Compound  Space group  Functional  Bulk modulus B0 [GPa]
Ag2AuVS4  I-42m, tetragonal  DFT-PBEsol  76
Ru5Ni2  R-3m, rhombohedral  PET-OMat-S (machine-learned potential)  254
InAl3GaP3As2  Cm  PET-MAD-S 1.6 (machine-learned potential)  71
TiP2S6  R3, rhombohedral  rVV10  23